DFT results

compound & system & method & remark & result \\
\hline
Ga$_{0.75}$Sc$_{0.25}$N (wurtzite), Lu content 2.08% of cation sites & stress-free, one quasi-random Ga35Sc12LuN48 cell, single domain & r2SCAN+rVV10 & not checked against measurements & elastic modulus C11 296 GPa; elastic modulus C12 141 GPa; elastic modulus C13 121 GPa; elastic modulus C33 260 GPa; elastic modulus C44 79 GPa \\
vacancy-compensated Ca-doped Pca2₁ HfO$_{2}$, Ca on 6.25% of cation sites and vacancies on 3.12% of O sites & (111) film at 0% biaxial strain, one quasi-random Hf30Ca2O62 cell, single domain, axis 1 the long one and 3 along the polarization as counted from fluorite & r²SCAN & not checked against measurements & elastic modulus C11 353 GPa; elastic modulus C22 379 GPa; elastic modulus C33 385 GPa; elastic modulus C23 127 GPa; elastic modulus C13 109 GPa; elastic modulus C12 138 GPa \\
polar orthorhombic (Pca21) Hf0.5Zr0.5O2 with Y on 12.5% of the cation sites and Ta on 12.5% of the cation sites & stress-free, one quasi-random Hf12Zr12Y4Ta4O64 cell, single domain, axis 1 the long one and 3 along the polarization as counted from fluorite & r²SCAN & not checked against measurements & elastic modulus C11 319 GPa; elastic modulus C22 380 GPa; elastic modulus C33 370 GPa; elastic modulus C23 122 GPa; elastic modulus C13 91 GPa; elastic modulus C12 123 GPa \\
wurtzite AlN with Sc on 25% of the cation sites, with the dopants filling adjacent basal planes in turn & stress-free, Al36Sc12N48 cell, single domain & r²SCAN & - & elastic modulus C11 334 GPa; elastic modulus C12 120 GPa; elastic modulus C13 117 GPa; elastic modulus C33 311 GPa; elastic modulus C44 67 GPa \\